First-principles data

Task: estimate the HSE06+D3 result for Sn2SSe3 in P-1, no. 2.
Answer: calculated VBM–CBM gap 1.29 eV

Q: What does DFT-PBEsol give for Sr2AgPdNi7Au in P-6m2?
A: The enthalpy of formation is -0.05 eV/atom.

Q: What does HSE12 give for the Ta2Se3(010) surface in P21/m, no. 11 (5.0 Å thick film)?
A: The ionization potential (IP) is 5.04 eV.

Q: What does DFT (r2SCAN) give for TaGaO4 in C2/m, no. 12 (remark: doubtful)?
A: The orientationally averaged effective hole mass (harmonic average) is 5.206 m0.

Experimentally, TiCaO3 (Pnma) has a band gap of 3.6 eV (orthorhombic).
Q: What does TASK give for orthorhombic TiCaO3 in Pnma, no. 62?
A: The calculated largest energy gap near the Fermi level is 3.227 eV and the calculated highest occupied to lowest unoccupied eigenvalue gap is 3.227 eV.

Q: What does DFT-PBEsol give for Au5Pd4Sc in P-1, no. 2?
A: The enthalpy of formation is -0.40 eV/atom.

Q: What does DFT-PBEsol give for Sc on the Ca site (Sc_{Ca}) in Sn4Pd3IrCa2 in P-4m2, no. 115 (on 1 of 8 sublattice sites)?
A: The electronic density of states near the Fermi level (within about 0.4 eV) is 0.470 states/eV per atom.

Task: estimate the DFT-PBEsol result for Cd4SeSTe2 in Pm.
Answer: mean bond length at the Se site for 4-fold coordination 2.674 Å and mean bond length at the S site for 4-fold coordination 2.583 Å

Task: estimate the r2SCAN+rVV10 result for Al on the Nb site (Al_{Nb}) in Nb3S4 in P63/m, no. 176 (on 1 of 12 sublattice sites).
Answer: electronic density of states near the Fermi level (within about 0.4 eV) 0.293 states/eV per atom

Q: What does GAM give for the Ge3Si2C(11-20) surface in P3m1, no. 156 (9.2 Å thick film)?
A: The electron affinity χ is 4.31 eV.

Task: estimate the DFT (r2SCAN) result for Al2ZrSr3O9 in P-3m1, no. 164.
Answer: electronic density of states near the Fermi level (within about 0.4 eV) 0.545 states/eV per atom

Q: What does hybrid DFT (HSE06) give for Si on the Ga site (Si_{Ga}) in AlGa2In3As6 in Pmm2, no. 25 (on 1 of 4 sublattice sites) (remark: doubtful: the cell isn't fully relaxed)?
A: The calculated largest energy gap near the Fermi level is 0.637 eV and the calculated highest occupied to lowest unoccupied eigenvalue gap is 0.000 eV.

Q: What does N12-SX give for a neutral missing Ga atom (V_{Ga}) in GaNaAs in C2/m, no. 12 (36-site supercell) (remark: doubtful: the k-mesh, or the interpolation on it, may be too coarse)?
A: The net spin magnetic moment per cell is 1 μ_B and the largest single-site spin moment (m_max) is 0.186 μ_B.

Task: estimate the DFT-PBEsol result for YInS2 in R3m.
Answer: unit cell dimension a 3.904 Å, c 22.40 Å, calculated density 4.513 g cm⁻³, average nearest-neighbor distance ⟨dNN⟩ 2.811 Å and mean bond length at the S site for 3-fold coordination 2.720 Å

Q: What does r2SCAN-L give for LaRuNiAs2 in P4/nmm?
A: The electronic density of states near the Fermi level (within about 0.2 eV) is 0.596 states/eV per atom.

Task: estimate the DFT (r2SCAN) result for a neutral Ag-on-Sc antisite in Sc2Ag2SnS6 in C2/m (33-atom cell, from the pure elements).
Answer: defect formation energy 6.07 eV